Calculated properties

| compound | symmetry | case | method | remark | result |
|---|---|---|---|---|---|
| TiO<sub>2</sub>:F (rutile, 4 F_O + 1 V_Ti in 16 f.u.) | - | space group P1, lowest-energy configuration sampled, fully relaxed at zero pressure, a ≤ b in the parent rutile frame | DFT (LDA) | the same calculation in PBEsol on the r2SCAN+rVV10 structure missed its lab check | optical dielectric constant along the a axis 6.50; ε^∞_bb 6.56; cc component of the high-frequency dielectric tensor ε<sub>∞</sub> 7.65 |
| adsorbed Si atom on Si/Ti-terminated TiSi(101) (FeB structure) | - | most stable termination, unreconstructed | DFT-PBEsol | the same calculation in r2SCAN missed its lab check on pure metals' adatoms | migration barrier along [010] 0.79 eV; diffusion activation energy parallel to [010], including the defect formation energy, for the stoichiometric crystal at 300 °C 1.07 eV; E<sub>TS</sub> − E(lowest metastable state) on the migration path along [010] 0.71 eV; migration energy E<sub>m</sub> for motion across [010] 1.69 eV; E<sub>a</sub> of diffusion ⊥ [010], formation energy included, stoichiometric crystal at 300 °C 1.98 eV |
| diamond-cubic germanium | Fd-3m | Sn at a substitutional site, neutral point defects, number density 1·10²⁰ cm⁻³ | PBEsol (partly with r2SCAN force constants) + T-matrix and Boltzmann transport | the same calculation in r2SCAN missed its lab check; the host's gap nearly or wholly closes in this functional | lattice thermal conductivity κ<sub>L</sub> at room temperature in the mass-only approximation for defect scattering 44.6 W/(m K); LTC at room temperature with the defect modelled solely by changes in interatomic force constants 46.6 W/(m K) |
| the second transition state in the aqueous oxidation of the Si-P bond of SiH2(OH)-PH2 (a cluster model of phosphorus-doped silicon) by peracetic acid | - | 3 further explicit waters, etchant at 1 mol/L, multistep oxidation; at this point: Si-O forms | B3LYP-D4/C-PCM | - | Si-P bond distance (bond to the leaving group) 2.296 Å; magnitude of the imaginary wavenumber 49 cm⁻¹; Si···O distance for the bond being formed 2.828 Å; angle between the incoming and leaving groups at the reaction center 76 deg |
| gaseous Ti(NMe2)(OMe)3 | - | - | PBE0-D3(BJ) | - | central-atom-to-ligand Ti-N distance 1.885 Å; central-atom-to-ligand Ti-O distance 1.799 Å; intrinsic atomic orbital charge on the central Ti 1.46 e; QTAIM charge on the central Ti 2.26 e |
| amorphous-phase Ga<sub>2</sub>O<sub>3</sub> | - | Ga atom (neighbours O at 1.89, 1.91, 1.92, 1.97 and 2.07 Å; nearest metal Ga at 2.86 Å; 4.48 Å from the defect) at an O vacancy (charge +1; the missing O was bonded to 3 Ga; nearest metals Ga at 1.8 Å, Ga at 2.1 Å, Ga at 3.0 Å, Ga at 3.2 Å and Ga at 3.3 Å) | DFT-r2SCAN | not checked against measurements; a learned potential made the glass; this method's Ga and In couplings were 30 to 70% too small in two measured radicals; the isotropic part lacks core polarization; this form is never the stable one in HSE06 | ⁶⁹Ga isotropic hyperfine coupling constant 25.3 MHz; principal hyperfine parameter A<sub>ii</sub>(⁶⁹Ga), smallest by absolute value 24.4 MHz; principal value of A(⁶⁹Ga) with the second-largest magnitude 24.5 MHz; largest-magnitude principal component of the gallium-69 hyperfine interaction 27.1 MHz |
| the reaction Al(CH3O)I* → AlI* + CH3O* on Al-terminated Al3Ta(110) | - | - | RPBE//rev-vdW-DF2 | this method puts whole depositions too far uphill; the surface itself rearranges | ΔE of reaction with adsorbates at infinite separation 0.68 eV |
| gaseous SiH2FCl | - | name: chlorofluorosilane | ωB97M-V without VV10//ωB97X-D3(BJ) | - | permanent dipole moment 1.35 D; static electronic polarizability (α<sub>xx</sub> + α<sub>yy</sub> + α<sub>zz</sub>)/3 5.92 Å³ |